First-principles data

Formula; System; Method; Average nearest-neighbor distance [Å]; Vertical height h between the lowest and highest atoms [Å]; Mean interlayer distance [Å]
2H-VS2; ultrathin sheet, 4-layer slab; PBE+D3(BJ); 2.347; 20.54; 5.848